First-principles data

HSE06 run on ZnSiSbAs [I2₁2₁2₁, No. 24] finished: ΔHf = -0.1 eV/atom
HSE06 run on SnAsO₄F [C2/m, No. 12] finished: ΔHf = -1.6 eV/atom
r2SCAN run on AgGaSe₂O₈ [C2/m, No. 12] finished: ΔHf = -0.9 eV/atom
HSE06 run on Rb₂CdGeTe₄ [I-42m, No. 121] finished: ΔHf = -0.7 eV/atom
rev-vdW-DF2 run on B2Cl3I3 [P-6] finished: ΔHf = -0.7 eV/atom
r2SCAN run on BaBPO5 [P3221] finished: ΔHf = -3.0 eV/atom
BEEF-vdW run on Be₃CdMg₃S₇ [R3m, No. 160] (remark: doubtful: it includes the strain energy of another functional's geometry) finished: ΔHf = -1.1 eV/atom
r2SCAN run on MnCo₂In₃ [P4/mmm, No. 123] (remark: doubtful) finished: ΔHf = 0.1 eV/atom
LDA run on AlB₃Sb₄ [R3m, No. 160] (remark: doubtful: it includes the strain energy of another functional's geometry) finished: ΔHf = 0.4 eV/atom
r2SCAN run on CoPtIr₂Si₄ [Pm, No. 6] finished: ΔHf = -0.7 eV/atom
r2SCAN run on BaSr5ZrO8 [Immm] finished: ΔHf = -3.2 eV/atom
PBEsol run on Zn₅In₂S₈ [I-4m2, No. 119] finished: ΔHf = -0.7 eV/atom